Calculated properties

Formula  Symmetry  Method  Volume [Å³ per atom]
yttrium silver selenide YAgSe  Pnma  r2SCAN+rVV10  23.6